formula & symmetry & case & functional & remark & ionization potential [eV] \\
\hline
TaLaN2O & Pbcm, No. 57 & (010) surface, 8.4-Å-thick slab & HSE06 & - & 5.7 \\
Ba2Se3 & P-1, No. 2 & (001) surface, 6.5-Å-thick slab & PBEsol & - & 3.9 \\
BaCrO4 & Cmcm & (100) surface, 7.7 Å film & HSE06 & - & 8.2 \\
GaIn4As4Sb & I-4m2, No. 119 & (100) surface, 6.5-Å-thick slab & r2SCAN & - & 4.8 \\
BiSb2GaSe6 & - & atomically thin sheet & HISS & doubtful & 6.0 \\
NaSnF2Br & P21/m & (010) surface, 6.1 Å film & HSE12s & - & 6.2 \\
Mg2ZnN2 & I4/mmm & (110) surface, 6.6 Å film & r2SCAN+D3(BJ)-ATM & - & 4.5 \\
KRb4F5 & I4/mmm, No. 139 & (100) surface, 3.9-Å-thick slab & HISS+SOC & - & 7.8 \\